tetragonal Mo2CuNiAl8 intermetallic [P4/mmm] by PBEsol -> a-axis length 6.104 Å, cell length c 5.519 Å
tetragonal SrAl4 intermetallic [I4/mmm] by PBEsol -> a-axis length 4.412 Å, cell length c 11.19 Å; vs experimental value: a = 4.46 Å (BaAl4 type (D1_3), X-ray diffraction)